Simulation summary

Compound, Symmetry, Theory, Result
Rb6OBr4, No. 167, r2SCAN+rVV10 shifted to the HSE06 gap, refractive index in the long-wavelength limit 1.63; high-frequency dielectric constant ε∞ 2.67; index of refraction at 589 nm 1.66; long-wavelength birefringence 0.001; birefringence value (Δn) at λ = 589 nm 0.001; Vd 24
Ti2ZnPbO6, No. 15, r²SCAN, me* 2.80 m_e
Zn8Ag3, No. 12, r²SCAN, ρ × λ (worst axis) 14.2 ×10⁻¹⁶ Ω m²
C12H14Cl2N2OSZn, No. 2, r2SCAN+rVV10, electron DOS effective mass 10 m_e; conduction-band effective DOS at 300 K 8e+20 cm^-3; energy offset of the second conduction band from the first 0.00 eV; hole eff. mass 14 m_e; mh* (DOS) 8.4 m_e; effective density of states in the valence band at 300 K 6.2e+20 cm^-3
Ga5AgTi4, No. 123, r²SCAN, ε2^inter(3 eV) 16; ε2^inter(5 eV) 12
Ga2In2La, No. 139, r²SCAN, 5p orbital population per In atom (occupied states) 1.9; EF-referenced center of mass of the occupied In 5p partial DOS -3.99 eV; 4s orbital population per Ga atom (occupied states) 1.1; EF-referenced center of mass of the occupied Ga 4s partial DOS -6.72 eV; 4p orbital population per Ga atom (occupied states) 2.2; EF-referenced center of mass of the occupied Ga 4p partial DOS -3.41 eV
Zn3Pt4La2Ge, No. 115, r²SCAN, ħω_p 4.14 eV; square root of the mean-square Fermi velocity 5.07 ×10⁵ m/s; figure of merit ρ0λ 15.7 ×10⁻¹⁶ Ω m²; smallest principal plasma frequency 2.54 eV; highest plasma frequency ωp in any direction 4.74 eV; resistivity–mean free path product along the best axis 12.5 ×10⁻¹⁶ Ω m²
Pt7Rh4Ni, No. 164, r²SCAN, abs(m_spin) on Ni (SOC) 1.06 μ_B; total spin magnetization with SOC 3.69 μB per formula unit
Ti2YO5, No. 59, r2SCAN+U, density of electronic states at εF 0.26 per eV per atom
PbFCl-type EuOCl, -, r²SCAN, C11 156 GPa; C12 51.8 GPa; C13 53.5 GPa; C33 73.3 GPa; C44 36.2 GPa; C66 46.1 GPa
Al2ZnMgBa, No. 44, r²SCAN, absorption cross section per unit volume of a small sphere in water from 400 to 700 nm 15 μm²/μm³; absorption cross section per unit volume of a small sphere in water from 700 to 1350 nm 6.0 μm²/μm³
PtKCsP2, No. 63, HSE, calculated band gap Eg 1.5 eV